r2SCAN+U run on In3CrO6 (P21/c) finished: ΔE to next VB (same spin) = 0.00 eV
r2SCAN+U run on Cs2F3MnO4S (P21/c, monoclinic) finished: ΔE to next VB (same spin) = 0.34 eV